DFT results

1. monoclinic zirconia (space group P2$_1$/c), Tc dopant on a Zr site, charge -3, spin 1, about C1 symmetry, nucleus: O with 3 Zr at 2.06 to 2.14 Å, 3.06 Å from the atom with the most spin: HSE06 (remark: this charge is never the stable one; the ground state is unsure) atomic p spin population ρ$_p$ (PAW sphere) 0.004 electrons